{"formula": "amorphous In-Ga-O with In:Ga = 1:1", "case": "O atom (bonded to 4 In; to 5 In without the defect; 3.66 Å from the defect) at an O vacancy holding one H (charge +1; as H on metal; the missing O was bonded to 3 In and 1 Ga; nearest metals In at 2.5 Å, In at 2.5 Å, In at 2.7 Å, Ga at 2.7 Å and In at 3.0 Å)", "xc": "r2SCAN", "remark": "not checked against measurements; a learned potential made the glass; includes a lasting rearrangement of the glass; without the cell's charged background, about 0.2 eV higher per unit of positive charge; with the core hole its sign may differ", "initial-state O 1s binding-energy shift (relative to its element's mean in the defect-free film) [eV]": -0.14, "initial-state O 1s binding-energy shift (relative to the same atom without the defect) [eV]": -0.34}
{"formula": "amorphous In-Ga-Zn oxide (In:Ga:Zn = 3:1:1)", "case": "O atom (bonded to 3 In; 3.93 Å from the defect) at interstitial H (charge -1; as a hydroxyl; nearest metals In at 2.6 Å, Zn at 2.8 Å, In at 2.8 Å, In at 2.9 Å and In at 3.0 Å)", "xc": "r2SCAN", "remark": "not checked against measurements; a learned potential made the glass; it may ionize in a larger cell; metals trap two of the electrons, and in HSE06 such forms are almost never as stable as charge +1; includes a lasting rearrangement of the glass; without the cell's charged background, about 0.2 eV higher per unit of positive charge; with the core hole its sign may differ", "initial-state O 1s binding-energy shift (relative to its element's mean in the defect-free film) [eV]": -0.96, "initial-state O 1s binding-energy shift (relative to the same atom without the defect) [eV]": -0.38}
{"formula": "amorphous Ga2O3", "case": "O atom (bonded to 3 Ga; 2.43 Å from the defect) at an O vacancy holding two H (charge +2; as one H on metal and a hydroxyl; the missing O was bonded to 3 Ga; nearest metals Ga at 1.9 Å, Ga at 2.3 Å, Ga at 2.5 Å, Ga at 2.7 Å and Ga at 2.9 Å)", "xc": "r2SCAN", "remark": "not checked against measurements; a learned potential made the glass; without the cell's charged background, about 0.2 eV higher per unit of positive charge; with the core hole its sign may differ", "initial-state O 1s binding-energy shift (relative to its element's mean in the defect-free film) [eV]": 0.51, "initial-state O 1s binding-energy shift (relative to the same atom without the defect) [eV]": 0.68}
{"formula": "amorphous In-Ga-O with In:Ga = 1:5", "case": "O atom (bonded to 3 Ga; 2.63 Å from the defect) at an O vacancy holding one H (charge -1; as H on metal; the missing O was bonded to 1 In and 2 Ga; nearest metals Ga at 1.8 Å, In at 2.1 Å, Ga at 2.1 Å, Ga at 3.4 Å and Ga at 3.6 Å)", "xc": "r2SCAN", "remark": "not checked against measurements; a learned potential made the glass; metals trap two of the electrons, and in HSE06 such forms are almost never as stable as charge +1; without the cell's charged background, about 0.2 eV higher per unit of positive charge; with the core hole its sign may differ", "initial-state O 1s binding-energy shift (relative to its element's mean in the defect-free film) [eV]": -0.46, "initial-state O 1s binding-energy shift (relative to the same atom without the defect) [eV]": 0.21}
{"formula": "amorphous In-Ga-O with In:Ga = 2:1", "case": "O atom (bonded to 3 In; 3.59 Å from the defect) at interstitial H (charge -1; as a hydroxyl; nearest metals In at 2.4 Å, In at 2.5 Å, In at 2.5 Å, In at 2.6 Å and Ga at 3.0 Å)", "xc": "r2SCAN", "remark": "not checked against measurements; a learned potential made the glass; metals trap two of the electrons, and in HSE06 such forms are almost never as stable as charge +1; includes a lasting rearrangement of the glass; without the cell's charged background, about 0.2 eV higher per unit of positive charge; with the core hole its sign may differ", "initial-state O 1s binding-energy shift (relative to its element's mean in the defect-free film) [eV]": -0.36, "initial-state O 1s binding-energy shift (relative to the same atom without the defect) [eV]": 0.23}
{"formula": "a-InGaZnO (In:Ga:Zn = 2:1:2)", "case": "O atom (bonded to 3 In and 1 Ga; 3.11 Å from the defect) at an O vacancy (charge +2; the missing O was bonded to 2 In and 1 Ga; nearest metals Ga at 2.0 Å, In at 2.2 Å, In at 2.5 Å, Ga at 3.3 Å and Zn at 3.6 Å)", "xc": "r2SCAN", "remark": "not checked against measurements; a learned potential made the glass; includes a lasting rearrangement of the glass; without the cell's charged background, about 0.2 eV higher per unit of positive charge; with the core hole its sign may differ", "initial-state O 1s binding-energy shift (relative to its element's mean in the defect-free film) [eV]": 0.01, "initial-state O 1s binding-energy shift (relative to the same atom without the defect) [eV]": 0.14}
{"formula": "amorphous In-Ga-O with In:Ga = 1:2", "case": "O atom (bonded to 1 In and 2 Ga; 3.63 Å from the defect) at an O vacancy holding two H (charge +2; as one H on metal and a hydroxyl; the missing O was bonded to 3 Ga; nearest metals Ga at 2.0 Å, Ga at 2.1 Å, Ga at 2.3 Å, Ga at 2.8 Å and Ga at 3.1 Å)", "xc": "r2SCAN", "remark": "not checked against measurements; a learned potential made the glass; without the cell's charged background, about 0.2 eV higher per unit of positive charge; with the core hole its sign may differ", "initial-state O 1s binding-energy shift (relative to its element's mean in the defect-free film) [eV]": -0.26, "initial-state O 1s binding-energy shift (relative to the same atom without the defect) [eV]": 0.06}
{"formula": "a-InGaZnO4 (low density, 5.53 g/cc)", "case": "O atom (bonded to 2 In and 2 Zn; 3.65 Å from the defect) at an O vacancy holding two H (charge 0; as two H on metals; the missing O was bonded to 3 In and 1 Ga; nearest metals Ga at 1.9 Å, In at 2.3 Å, In at 2.4 Å, In at 2.8 Å and Zn at 3.3 Å)", "xc": "r2SCAN", "remark": "not checked against measurements; a learned potential made the glass; includes a lasting rearrangement of the glass; with the core hole its sign may differ", "initial-state O 1s binding-energy shift (relative to its element's mean in the defect-free film) [eV]": -0.38, "initial-state O 1s binding-energy shift (relative to the same atom without the defect) [eV]": -0.27}
{"formula": "amorphous In-Zn-O with In:Zn = 1:5", "case": "O vacancy holding two H (charge 0)", "xc": "r2SCAN", "remark": "not checked against measurements; a learned potential made the glass; with the core hole its sign may differ", "initial-state O 1s binding-energy shift (averaged over the O within 4 Å of the defect, relative to the same atoms without it, mean over 6 sites) [eV]": 0.00, "initial-state O 1s binding-energy shift (averaged over the O within 4 Å of the defect, relative to the same atoms without it, lowest of 6 sites) [eV]": -0.05, "initial-state O 1s binding-energy shift (averaged over the O within 4 Å of the defect, relative to the same atoms without it, highest of 6 sites) [eV]": 0.03, "scatter (1σ) of the initial-state O 1s binding-energy shift (among 6 sites, each averaged over the O within 4 Å of the defect, relative to the same atoms without it) [eV]": 0.03}
{"formula": "amorphous Ga-Zn-O with Ga:Zn = 5:1", "case": "O atom (bonded to 3 Ga; 3.53 Å from the defect) at interstitial H (charge +1; as a hydroxyl; nearest metals Ga at 2.4 Å, Ga at 2.5 Å, Ga at 2.7 Å, Ga at 3.1 Å and Ga at 3.4 Å)", "xc": "r2SCAN", "remark": "not checked against measurements; a learned potential made the glass; includes a lasting rearrangement of the glass; without the cell's charged background, about 0.2 eV higher per unit of positive charge; with the core hole its sign may differ", "initial-state O 1s binding-energy shift (relative to its element's mean in the defect-free film) [eV]": 0.07, "initial-state O 1s binding-energy shift (relative to the same atom without the defect) [eV]": 0.11}
{"formula": "a-InGaZnO (In:Ga:Zn = 4:1:1)", "case": "O atom (bonded to 3 In and 1 Zn; 3.33 Å from the defect) at an O vacancy with one H 3.5 Å away (charge -1; as H on metal; the missing O was bonded to 2 In and 1 Ga; the metals nearest to the vacant site are In at 1.7 Å, In at 1.8 Å, In at 2.1 Å, In at 3.0 Å and In at 3.6 Å)", "xc": "r2SCAN", "remark": "not checked against measurements; a learned potential made the glass; it may ionize in a larger cell; metals trap two of the electrons, and in HSE06 such forms are almost never as stable as charge +1; without the cell's charged background, about 0.2 eV higher per unit of positive charge; with the core hole its sign may differ", "initial-state O 1s binding-energy shift (relative to its element's mean in the defect-free film) [eV]": -0.15, "initial-state O 1s binding-energy shift (relative to the same atom without the defect) [eV]": -0.06}
{"formula": "amorphous Ga-Zn-O with Ga:Zn = 2:1", "case": "O atom (bonded to 2 Ga and 1 Zn; 2.90 Å from the defect) at interstitial H (charge -1; as H on metal; nearest metals Ga at 1.5 Å, Zn at 2.2 Å, Ga at 2.7 Å, Ga at 3.2 Å and Zn at 3.7 Å)", "xc": "r2SCAN", "remark": "not checked against measurements; a learned potential made the glass; usually not the lowest form at this charge; without the cell's charged background, about 0.2 eV higher per unit of positive charge; with the core hole its sign may differ", "initial-state O 1s binding-energy shift (relative to its element's mean in the defect-free film) [eV]": 0.36, "initial-state O 1s binding-energy shift (relative to the same atom without the defect) [eV]": 0.07}
{"formula": "a-InGaZnO (In:Ga:Zn = 2:3:1)", "case": "O atom (bonded to 1 In and 2 Ga; 3.58 Å from the defect) at interstitial H (charge -1; as H on metal; nearest metals Ga at 1.6 Å, Ga at 2.3 Å, Ga at 2.5 Å, Ga at 2.7 Å and Ga at 3.0 Å)", "xc": "r2SCAN", "remark": "not checked against measurements; a learned potential made the glass; usually not the lowest form at this charge; without the cell's charged background, about 0.2 eV higher per unit of positive charge; with the core hole its sign may differ", "initial-state O 1s binding-energy shift (relative to its element's mean in the defect-free film) [eV]": -0.09, "initial-state O 1s binding-energy shift (relative to the same atom without the defect) [eV]": -0.04}
{"formula": "a-InGaZnO (In:Ga:Zn = 3:2:1)", "case": "O atom (bonded to 1 In, 1 Ga and 1 Zn; 2.54 Å from the defect) at an O vacancy holding two H (charge 0; as two H on metals; the missing O was bonded to 2 In, 1 Ga and 1 Zn; nearest metals Zn at 1.7 Å, Ga at 2.0 Å, In at 2.8 Å, In at 2.8 Å and In at 3.2 Å)", "xc": "r2SCAN", "remark": "not checked against measurements; a learned potential made the glass; includes a lasting rearrangement of the glass; with the core hole its sign may differ", "initial-state O 1s binding-energy shift (relative to its element's mean in the defect-free film) [eV]": 0.34, "initial-state O 1s binding-energy shift (relative to the same atom without the defect) [eV]": 0.04}
{"formula": "amorphous In-Zn-O with In:Zn = 1:3", "case": "O atom (bonded to 4 Zn; 3.54 Å from the defect) at an O vacancy with one H 2.5 Å away (charge -1; as H on metal; the missing O was bonded to 1 In and 3 Zn; the metals nearest to the vacant site are Zn at 1.5 Å, Zn at 1.7 Å, In at 2.1 Å, Zn at 2.1 Å and Zn at 3.1 Å)", "xc": "r2SCAN", "remark": "not checked against measurements; a learned potential made the glass; it may ionize in a larger cell; metals trap two of the electrons, and in HSE06 such forms are almost never as stable as charge +1; without the cell's charged background, about 0.2 eV higher per unit of positive charge; with the core hole its sign may differ", "initial-state O 1s binding-energy shift (relative to its element's mean in the defect-free film) [eV]": -0.13, "initial-state O 1s binding-energy shift (relative to the same atom without the defect) [eV]": -0.16}
{"formula": "amorphous In-Zn-O with In:Zn = 2:1", "case": "O atom (bonded to 3 In and 1 Zn; 2.31 Å from the defect) at an O vacancy holding two H (charge 0; as two H on metals; the missing O was bonded to 4 In; nearest metals In at 1.9 Å, In at 2.1 Å, In at 2.4 Å, In at 2.6 Å and In at 3.4 Å)", "xc": "r2SCAN", "remark": "not checked against measurements; a learned potential made the glass; with the core hole its sign may differ", "initial-state O 1s binding-energy shift (relative to its element's mean in the defect-free film) [eV]": 0.27, "initial-state O 1s binding-energy shift (relative to the same atom without the defect) [eV]": -0.30}